Calculations on tetragonal Cu2SeS [P-4m2] with G0W0 from r2SCAN yield an electron inelastic mean free path λ at 5 eV in the G0W0 approximation of 4.7 nm, a hot-hole lifetime at 2 eV (G0W0) of 2.2 fs and an inelastic mean free path (IMFP) of 2 eV holes from G₀W₀ of 0.6 nm.